Computed values

Task: estimate the r2SCAN+rVV10 result for the reaction O-H* + AlMe2(OiPr) → O-AlMe2* + iPrOH (AlMe2(OiPr) = isopropoxodimethylaluminium) at a full inhibitor layer of aniline (bound by aniline + OH* → C6H6N* + H2O; 4.5 per nm²) on amorphous Al2O3 surface with an OH density of 7.2 nm⁻² (cell footprint 1.11 nm²) (remark: one patch of a glass that a learned potential made; the slab has a lower form).
Answer: reacting H-O distance at the transition state (shorter of two) 0.98 Å, reacting H-O distance at the transition state (longer of two) 2.53 Å, reacting Al-O distance at the transition state (shortest of 3) 1.75 Å and reacting Al-O distance at the transition state (longest of 3) 2.99 Å

Q: What does r2SCAN+rVV10 give for the reaction O-H* + Hf(OtBu)4 → O-Hf(OtBu)3* + tBuOH (Hf(OtBu)4 = tetrakis(tert-butoxo)hafnium) at a full inhibitor layer of butylphosphonic acid (bound by BuPO3H2 + OH* → PC4H10O3* + H2O; 3.3 per nm²), less one molecule per cell, on amorphous HfO2 with 6.7 OH per nm² (1.19 nm² cell) (remark: a surface atom is drawn up, over an unknown barrier; an unconfirmed saddle; one patch of a glass that a learned potential made)?
A: The reacting H-O distance at the transition state (shorter of two) is 1.10 Å, the reacting H-O distance at the transition state (longer of two) is 1.35 Å, the reacting Hf-O distance at the transition state (shorter of two) is 2.16 Å and the reacting Hf-O distance at the transition state (longer of two) is 2.22 Å.

Task: estimate the r2SCAN+rVV10 result for the reaction N-H* + Hf(MeCp)2Me(OMe) → N-Hf(MeCp)2Me* + MeOH (Hf(MeCp)2Me(OMe) = methoxo(methyl)bis(methylcyclopentadienyl)hafnium) at a full inhibitor layer of acetic acid (bound by AcOH + NH2* → C2H3O2* + NH3; 4.3 per nm²), less one molecule per cell, on amorphous Si3N4 with 4.3 NH2 and 4.3 NH per nm² (1.16 nm² cell) (remark: a spectator ligand has slipped on or left its metal; one patch of a glass that a learned potential made; the slab has a lower form).
Answer: reacting H-O distance at the transition state 1.10 Å, reacting Hf-N distance at the transition state 2.44 Å, reacting N-H distance at the transition state 1.47 Å and reacting Hf-O distance at the transition state 2.11 Å

Task: estimate the r2SCAN+rVV10 result for the reaction [C4H9O3P]H* + MoO2Cl2 → [C4H9O3P]MoOCl2(OH)* at a full inhibitor layer of butylphosphonic acid (bound by BuPO3H2 → PC4H10O3* + ½ H2; 5.4 per nm²), less one molecule per cell, on clean (110) facet of W (cell footprint 1.48 nm²) (remark: its electronic state is in doubt; the reference layer relaxed to a lower form).
Answer: reacting H-O distance at the transition state (shorter of two) 1.15 Å, reacting H-O distance at the transition state (longer of two) 1.23 Å and reacting Mo-O distance at the transition state 2.84 Å

Task: estimate the r2SCAN+rVV10 result for the reaction O-H* + RuO4 → O-RuO3(OH)* at a full inhibitor layer of benzotriazole (bound by benzotriazole + OH* → C6H4N3* + H2O; 2.1 per nm²), less one molecule per cell, on amorphous SiO2 with 4.1 OH per nm² (1.45 nm² cell) (remark: one patch of a glass that a learned potential made; the reference layer relaxed to a lower form; the slab has a lower form).
Answer: reacting H-O distance at the transition state (shorter of two) 1.10 Å, reacting H-O distance at the transition state (longer of two) 1.38 Å and reacting Ru-O distance at the transition state 2.40 Å

Q: What does r2SCAN+rVV10 give for the reaction [C4H6O]H* + RuO4 → [C4H6O]ORuO2(OH)* at a full inhibitor layer of butanal (bound by butanal → C4H7O* + ½ H2; 3.8 per nm²) on clean (0001) facet of Ru (cell footprint 1.57 nm²) (remark: its electronic state is in doubt)?
A: The reacting H-O distance at the transition state is 2.18 Å, the reacting C-O distance at the transition state is 1.82 Å and the reacting C-H distance at the transition state is 1.10 Å.

Q: What does r2SCAN+rVV10 give for the reaction [C4H9O3P]H* + MoO2Cl2 → [C4H9O3P]MoOCl2(OH)* at a full inhibitor layer of butylphosphonic acid (bound by BuPO3H2 → PC4H10O3* + ½ H2; 5.9 per nm²) on bare Mo(110) (1.54 nm² cell)?
A: The reacting H-O distance at the transition state (shorter of two) is 0.97 Å, the reacting H-O distance at the transition state (longer of two) is 2.21 Å and the reacting Mo-O distance at the transition state is 2.65 Å.